compound, space group, theory, result
U3Si, Pm-3m, DFT-r2SCAN, bare conduction-electron plasma energy Ep 4.77 eV; position of the lowest plasmon resonance 15.66 eV; plasmonic FOM (−Re ε/Im ε) at 633 nm 0.39; solar absorptance αs (opaque) 30 %; daylight transmission at 10 nm thickness 14 %; mean interband ε″ (800–2500 nm) 80
PtRuW₂, P4/mmm, DFT-r2SCAN, bulk modulus 329 GPa